DFT results

According to r²SCAN, an In atom (bonded to 6 O; 2.88 Å from the defect) at interstitial H (charge -1; as a hydroxyl; nearest metals Zn at 2.5 Å, Zn at 2.6 Å, In at 2.7 Å, In at 2.8 Å and In at 2.9 Å) in amorphous InZnO_x (In/Zn = 2/1) (remark: such values missed their lab check, which had only other elements; a learned potential made the glass; metals trap two of the electrons, and in HSE06 such forms are almost never as stable as charge +1; includes a lasting rearrangement of the glass) has a C_Q (e²qQ/h) of ¹¹⁵In of -189 MHz and a quadrupolar asymmetry parameter η_Q of 0.23. At the HSE06 on r2SCAN geometries level, an In atom (bonded to 6 O; 2.65 Å from the defect) at interstitial H (charge -1; as a hydroxyl; nearest metals Zn at 2.4 Å, In at 2.7 Å, In at 3.1 Å, Ga at 3.1 Å and Ga at 3.2 Å) in In-Ga-Zn oxide (amorphous, 4:1:1 metal atomic ratio) (remark: such values missed their lab check, which had only other elements; a learned potential made the glass; it may ionize in a larger cell; metals trap two of the electrons, and in HSE06 such forms are almost never as stable as charge +1; includes a lasting rearrangement of the glass) shows a C_Q (e²qQ/h) of ¹¹⁵In of 150 MHz. At the HSE06 on r2SCAN geometries level, an In atom (bonded to 5 O and 1 H; to 6 O without the defect; 2.13 Å from the defect) at an O vacancy holding one H (charge +1; as H on metal; the missing O was bonded to 2 In and 2 Zn; nearest metals Zn at 1.9 Å, In at 2.2 Å, In at 2.3 Å, Zn at 2.7 Å and In at 3.8 Å) in amorphous In-Zn oxide (In:Zn = 5:1) (remark: such values missed their lab check, which had only other elements; a learned potential made the glass; the sign means little, as η is near 1) shows a C_Q (e²qQ/h) of ¹¹⁵In of 234 MHz. According to LAK on r2SCAN geometries, an In atom (bonded to 6 O; 3.48 Å from the defect) at interstitial H (charge +1; as a hydroxyl; nearest metals Zn at 2.5 Å, In at 2.5 Å, In at 2.8 Å, In at 2.9 Å and Ga at 2.9 Å) in In-Ga-Zn oxide (amorphous, 3:1:2 metal atomic ratio) (remark: such values missed their lab check, which had only other elements; a learned potential made the glass) has a C_Q (e²qQ/h) of ¹¹⁵In of 98 MHz. According to HSE06 on r2SCAN geometries, an In atom (bonded to 5 O; 2.45 Å from the defect) at an O vacancy (charge +2; the missing O was bonded to 2 In and 1 Zn; nearest metals In at 2.4 Å, In at 2.4 Å, Zn at 2.7 Å, Zn at 3.0 Å and Zn at 3.4 Å) in amorphous InZnO_x (In/Zn = 1/3) (remark: such values missed their lab check, which had only other elements; a learned potential made the glass; the sign means little, as η is near 1) has a C_Q (e²qQ/h) of ¹¹⁵In of 234 MHz. At the r²SCAN level, an In atom (bonded to 6 O at 2.09 to 2.24 Å) in amorphous InGaO_x (In/Ga = 3/1) (defect-free, quenched sample 8) (remark: such values missed their lab check, which had only other elements; a learned potential made the glass) shows a C_Q (e²qQ/h) of ¹¹⁵In of -161 MHz and a quadrupolar asymmetry parameter η_Q of 0.51. At the LAK on r2SCAN geometries level, an In atom (bonded to 6 O; 3.43 Å from the defect) at interstitial H (charge -1; as a hydroxyl; nearest metals Ga at 2.4 Å, Ga at 2.6 Å, Ga at 2.6 Å, In at 2.7 Å and In at 3.4 Å) in amorphous InGaO_x (In/Ga = 1/1) (remark: such values missed their lab check, which had only other elements; a learned potential made the glass; metals trap two of the electrons, and in HSE06 such forms are almost never as stable as charge +1) shows a C_Q (e²qQ/h) of ¹¹⁵In of 126 MHz. According to r²SCAN, an In atom (bonded to 6 O at 2.06 to 2.61 Å) in amorphous InZnO_x (In/Zn = 1/2) (defect-free, quenched sample 6) (remark: such values missed their lab check, which had only other elements; a learned potential made the glass) has a C_Q (e²qQ/h) of ¹¹⁵In of -226 MHz and a quadrupolar asymmetry parameter η_Q of 0.23. According to HSE06 on r2SCAN geometries, an In atom (bonded to 4 O; to 5 O without the defect; 1.98 Å from the defect) at an O vacancy (charge 0; the missing O was bonded to 3 In; nearest metals In at 1.7 Å, In at 2.0 Å, In at 2.3 Å, Ga at 3.0 Å and Ga at 3.5 Å) in In-Ga-Zn oxide (amorphous, 3:2:1 metal atomic ratio) (remark: such values missed their lab check, which had only other elements; a learned potential made the glass; the sign means little, as η is near 1) has a C_Q (e²qQ/h) of ¹¹⁵In of -126 MHz. According to LAK on r2SCAN geometries, an In atom (bonded to 6 O; 2.63 Å from the defect) at interstitial H (charge +1; as a hydroxyl; nearest metals In at 2.5 Å, Zn at 2.6 Å, In at 2.6 Å, Zn at 2.7 Å and Zn at 2.8 Å) in In-Ga-Zn oxide (amorphous, 2:1:3 metal atomic ratio) (remark: such values missed their lab check, which had only other elements; a learned potential made the glass; the sign means little, as η is near 1) has a C_Q (e²qQ/h) of ¹¹⁵In of -49 MHz. At the LAK on r2SCAN geometries level, an In atom (bonded to 6 O; 3.92 Å from the defect) at an O vacancy with one H 4.0 Å away (charge -1; as H on metal; the missing O was bonded to 2 In and 2 Zn; the metals nearest to the vacant site are Ga at 1.6 Å, In at 1.6 Å, Zn at 2.1 Å, Ga at 3.2 Å and Zn at 3.4 Å) in In-Ga-Zn oxide (amorphous, 3:1:1 metal atomic ratio) (remark: such values missed their lab check, which had only other elements; a learned potential made the glass; it may ionize in a larger cell; metals trap two of the electrons, and in HSE06 such forms are almost never as stable as charge +1) shows a C_Q (e²qQ/h) of ¹¹⁵In of 158 MHz. At the HSE06 on r2SCAN geometries level, an In atom (bonded to 6 O; 2.56 Å from the defect) at interstitial H (charge +1; as a hydroxyl; nearest metals Zn at 2.5 Å, In at 2.6 Å, Zn at 2.7 Å, Ga at 2.9 Å and Zn at 2.9 Å) in amorphous In-Ga-Zn oxide (In:Ga:Zn = 2:1:1) (remark: such values missed their lab check, which had only other elements; a learned potential made the glass; includes a lasting rearrangement of the glass) shows a C_Q (e²qQ/h) of ¹¹⁵In of 198 MHz. According to LAK on r2SCAN geometries, an In atom (bonded to 5 O and 1 H; to 5 O without the defect; 2.24 Å from the defect) at an O vacancy with one H 4.1 Å away (charge -1; as H on metal; the missing O was bonded to 2 Ga and 1 Zn; the metals nearest to the vacant site are In at 2.0 Å, In at 2.1 Å, In at 2.4 Å, Ga at 2.8 Å and Ga at 3.5 Å) in InGaZnO4 with an amorphous structure (remark: such values missed their lab check, which had only other elements; a learned potential made the glass; it may ionize in a larger cell; metals trap two of the electrons, and in HSE06 such forms are almost never as stable as charge +1) has a C_Q (e²qQ/h) of ¹¹⁵In of -166 MHz. At the HSE06 on r2SCAN geometries level, an In atom (bonded to 5 O; 3.68 Å from the defect) at interstitial H (charge +1; as a hydroxyl; nearest metals In at 2.6 Å, Zn at 2.6 Å, In at 2.6 Å, In at 2.7 Å and In at 3.2 Å) in amorphous InZnO_x (In/Zn = 1/1) (remark: such values missed their lab check, which had only other elements; a learned potential made the glass) shows a C_Q (e²qQ/h) of ¹¹⁵In of 302 MHz. At the HSE06 on r2SCAN geometries level, an In atom (bonded to 6 O at 2.12 to 2.61 Å) in amorphous In-Ga-Zn oxide (In:Ga:Zn = 1:2:1) (defect-free, quenched sample 7) (remark: such values missed their lab check, which had only other elements; a learned potential made the glass) shows a C_Q (e²qQ/h) of ¹¹⁵In of 327 MHz. According to r²SCAN, an In atom (bonded to 5 O; to 6 O without the defect; 2.88 Å from the defect) at an O vacancy (charge +2; the missing O was bonded to 3 In and 1 Ga; nearest metals Ga at 2.0 Å, In at 2.3 Å, In at 2.4 Å, In at 2.9 Å and In at 3.5 Å) in In-Ga-Zn oxide (amorphous, 10:1:1 metal atomic ratio) (remark: such values missed their lab check, which had only other elements; a learned potential made the glass; includes a lasting rearrangement of the glass) has a C_Q (e²qQ/h) of ¹¹⁵In of 348 MHz and a quadrupolar asymmetry parameter η_Q of 0.05. According to LAK on r2SCAN geometries, an In atom (bonded to 5 O; 3.95 Å from the defect) at an O vacancy holding two H (charge 0; as two H on metals; the missing O was bonded to 1 In, 1 Ga and 1 Zn; nearest metals Ga at 1.7 Å, Zn at 2.1 Å, In at 2.2 Å, Zn at 3.4 Å and Ga at 3.5 Å) in In-Ga-Zn oxide (amorphous, 2:1:2 metal atomic ratio) (remark: such values missed their lab check, which had only other elements; a learned potential made the glass) has a C_Q (e²qQ/h) of ¹¹⁵In of 300 MHz. At the HSE06 on r2SCAN geometries level, an In atom (bonded to 6 O at 2.07 to 2.37 Å) in amorphous InGaO_x (In/Ga = 2/1) (defect-free, quenched sample 8) (remark: such values missed their lab check, which had only other elements; a learned potential made the glass) shows a C_Q (e²qQ/h) of ¹¹⁵In of -208 MHz. According to r²SCAN, an In atom (bonded to 5 O and 1 H; to 5 O without the defect; 1.91 Å from the defect) at interstitial H (charge -1; as H on metal; nearest metals Ga at 1.7 Å, In at 1.9 Å, Ga at 3.1 Å, Ga at 3.2 Å and In at 3.2 Å) in amorphous InGaO_x (In/Ga = 1/2) (remark: such values missed their lab check, which had only other elements; a learned potential made the glass; usually not the lowest form at this charge; includes a lasting rearrangement of the glass) has a C_Q (e²qQ/h) of ¹¹⁵In of 133 MHz and a quadrupolar asymmetry parameter η_Q of 0.62. According to r²SCAN, an In atom (bonded to 6 O; 2.61 Å from the defect) at interstitial H (charge -1; as a hydroxyl; nearest metals In at 2.6 Å, In at 2.7 Å, In at 2.7 Å, In at 2.8 Å and In at 2.9 Å) in In2O3 with an amorphous structure (remark: such values missed their lab check, which had only other elements; a learned potential made the glass; it may ionize in a larger cell; metals trap two of the electrons, and in HSE06 such forms are almost never as stable as charge +1; includes a lasting rearrangement of the glass) has a C_Q (e²qQ/h) of ¹¹⁵In of 241 MHz and a quadrupolar asymmetry parameter η_Q of 0.42. According to LAK on r2SCAN geometries, an In atom (bonded to 5 O; 3.11 Å from the defect) at interstitial H (charge +1; as a hydroxyl; nearest metals Zn at 2.3 Å, In at 2.6 Å, Ga at 2.8 Å, Zn at 2.9 Å and Ga at 2.9 Å) in In-Ga-Zn oxide (amorphous, 1:3:2 metal atomic ratio) (remark: such values missed their lab check, which had only other elements; a learned potential made the glass; includes a lasting rearrangement of the glass; the sign means little, as η is near 1) has a C_Q (e²qQ/h) of ¹¹⁵In of -242 MHz. According to HSE06 on r2SCAN geometries, an In atom (neighbours O at 2.05, 2.07, 2.09 and 2.11 Å; nearest metal Zn at 2.83 Å; 2.69 Å from the defect) at interstitial H (charge +1; as a hydroxyl; nearest metals Ga at 2.3 Å, In at 2.6 Å, In at 2.7 Å, In at 2.9 Å and In at 2.9 Å) in In-Ga-Zn oxide (amorphous, 2:3:1 metal atomic ratio) (remark: such values missed their lab check, which had only other elements; a learned potential made the glass) has a C_Q (e²qQ/h) of ¹¹⁵In of -234 MHz and a quadrupolar asymmetry parameter η_Q of 0.56. According to HSE06 on r2SCAN geometries, an In atom (neighbours O at 2.07, 2.09, 2.09, 2.16 and 2.24 Å; nearest metal Zn at 2.98 Å; 2.87 Å from the defect) at interstitial H (charge +1; as a hydroxyl; nearest metals Ga at 2.5 Å, In at 2.6 Å, In at 2.6 Å, In at 2.9 Å and In at 3.1 Å) in In-Ga-Zn oxide (amorphous, 5:1:3 metal atomic ratio) (remark: such values missed their lab check, which had only other elements; a learned potential made the glass) has a C_Q (e²qQ/h) of ¹¹⁵In of 193 MHz and a quadrupolar asymmetry parameter η_Q of 0.79. According to HSE06 on r2SCAN geometries, an In atom (bonded to 6 O at 2.11 to 2.55 Å) in In-Ga-Zn oxide (amorphous, 1:4:1 metal atomic ratio) (defect-free, quenched sample 5) (remark: such values missed their lab check, which had only other elements; a learned potential made the glass) has a C_Q (e²qQ/h) of ¹¹⁵In of 170 MHz.